| Compound | Symmetry | Method | V/N [Å³/atom] |
|---|---|---|---|
| triclinic Pr2MgCrO6 | #2 | HSE06 hybrid DFT | 12 |
| triclinic BiAlSe2F4 | #1 | r²SCAN+rVV10 | 19 |
| tetragonal Nb7Ge | #123 | r2SCAN meta-GGA | 18 |
| Ni3VO5 | P63/mmc | r²SCAN+U | 10 |